the transition state of the gas-phase ligand exchange SiCl3CH2CH3 + Zn(C2H5)2 → SiCl2(CH2CH3)2 + Zn(C2H5)Cl (singlet path) was studied in ωB97X-D3(BJ), where its forming Zn–Cl bond length equals 2.58 Å and its MBO(Zn···Cl) for the bond being formed equals 0.29.
Within r²SCAN+rVV10, the ligand transfer F* + SiHCl(CH3)2 → H* + SiFCl(CH3)2, which hands H to a top Hf atom (originally bonded to 5 F and 3 O) on fluorinated monoclinic HfO2(-111), with 18.3 F per nm² (1.31 nm² cell) (remark: the starting site has a lower form; the surface is metastable, as it has a lower form) is found to have a change in zero-point energy from the adsorbed state to the transition state of 0.01 eV, a zero-point energy correction to the transition-state energy, relative to the separated reactants of 0.06 eV and a change in zero-point energy on adsorption, before reaction of 0.04 eV.
Within PBE0-D3(BJ) on r²SCAN+rVV10 geometries, the reaction Si-C + HCl → Si-Cl + H-C of one molecule with one Si-C bond in amorphous silicon oxycarbide with 9% C and no H (modelled as Si42C10O64) (at one 1.89 Å bond picked as typical, with the attacked Si bonded to 2 O and 2 C, and the leaving C to 4 Si at angles of 84°, 103° and 112° to the bond) (remark: barely checked against measurements; the glass is a bond-switching model; other bonds change too; probably about 0.2 eV too low, to judge by coupled cluster on molecules) is found to have a ΔE‡ (relative to the separated gas molecule and glass) of 4.20 eV and an E_a (from the molecule's lowest state next to the bond) of 2.70 eV.
Pd_i in monoclinic As2Te3 (dopant-favourable growth limit, μ_Pd − μ_Pd(elemental) = -1.05 eV) was studied in r²SCAN+rVV10 with HSE06 band edges (remark: a lower state may be missing; not checked against measurements), where its ΔE_f(q = +4) with the Fermi energy at the VBM equals 1.19 eV, its ΔE_f(q = +2) with the Fermi energy at the VBM equals 1.05 eV, its ΔE_f(q = +1) with the Fermi energy at the VBM equals 1.11 eV, its ΔE_f(q = 0) with the Fermi energy at the VBM equals 1.14 eV and its formation energy with the Fermi level at midgap equals 1.14 eV.
Within DFT-PBEsol, Ru transport along the coincidence interface of Cu(111) with Ti(0001) (4:3 surface cells in registry, relative rotation 30°, titanium strained by -0.6% and -0.6%) (remark: the same calculation in r2SCAN missed its lab check; an idealized interface; metastable, as the host can rebuild around the defect) is found to have an activation energy Q for diffusion parallel to [-101], incl. any defect formation of 1.59 eV and an activation energy Q for diffusion parallel to [1-21], incl. any defect formation of 1.59 eV.
Within DFT-r2SCAN, an extra Ir atom in OSG (SiCOH) in which one quarter of the bridges are CH2 (in charge state -1, E_F = (E_VBM + E_CBM)/2, averaged over the most favourable site per cell) (remark: not checked against measurements; the glass is a bond-switching model) is found to have an insertion energy relative to bulk Ir of 4.06 eV and an E_sol (ref. free Ir atom) of -3.04 eV.
Within HISS, La on Zr's site in ZrSiO4 [I41/amd] (net spin 1 μB at charge 0 and 0 μB at charge -1) (remark: the carrier changes its orbital on the way; such barriers missed their lab check, and real ones can be far lower) is found to have a Marcus barrier for hole capture in charge state -1 of 0.04 eV.
A nearest-neighbor Mg_Zn–Vac_In pair in InGaZnO4 [P2/m, #10] (cations ordered, In site, first shell of 6 O with mean distance 2.19 Å, m_tot = 2 μB at q = -1 and 1 μB at q = -2) was studied in HISS (remark: the same atoms are lower as another defect; such values missed their lab check), where its lattice relaxation energy in charge state -1, starting from the relaxed structure of charge state -2 equals 1.27 eV, its HR factor, q = -1, starting at the q = -2 geometry equals 40, its energy of the effective phonon mode at charge -1, 1D configuration coordinate for the -1/-2 transition equals 28 meV, its lattice relaxation energy in charge state -2, starting from the relaxed structure of charge state -1 equals 1.38 eV, its HR factor, q = -2, starting at the q = -1 geometry equals 37 and its energy of the effective phonon mode at charge -2, 1D configuration coordinate for the -1/-2 transition equals 33 meV.
Within DD-RSH-CAM, interstitial Pd in GaAl3P4 [P-43m] (an ordered alloy) (remark: a lower state may be missing; this method missed its lab check on levels) is found to have a no-phonon line energy for electron trapping by the defect in charge state +1 of 2.20 eV, a structural relaxation energy after a defect of charge +1 captures an electron of 0.64 eV, a peak photon energy emitted if electron capture by the +1 charge state is radiative of 1.56 eV and an emission FWHM at 300 K for electron capture in charge state +1 of 0.44 eV.
Within RPBE//rev-vdW-DF2, SiH3N(CH3)2 adsorbed on Ni/Si-terminated NiSi(111) precovered with 1.9 (EtCp) per nm² (slab area 1.54 × 10⁻¹⁴ cm² per cell) (remark: the same calculation in rev-vdW-DF2 missed its lab check on clean surfaces; an adsorbed state may be short-lived; it may split as it lands; the clean surface's cell may differ in width) is found to have a change in adsorption energy relative to the clean surface (positive = weaker binding) of 0.69 eV.
Within HSE06 on r²SCAN+rVV10 geometries, AlN (wurtzite), Mg content 16.7% and Si content 16.7% of cation sites ((0001) epitaxial film, -1% biaxial strain, alloy modeled by one Al32Mg8Si8N48 SQS, polarization reversal of 48 formula units along the lowest path found without constraints) is found to have a computed energy band gap (at the transition state) of 4.3 eV.
hydrogen interstitial (H_i) in a-In-Sn-Zn-O with In:Sn:Zn = 1:1:1 (in charge state -1, bonded as H–O(Sn)3 with O–Sn distances 2.15, 2.31, 2.33 Å, next O 1.48 Å from H) was studied in DFT-r2SCAN (remark: a learned potential made the glass; this method's wavenumbers just missed their lab check), where its harmonic ν(O-H) equals 2194 cm-1, its d_O-H equals 1.047 Å and its q_Bader(H) equals 0.63 e.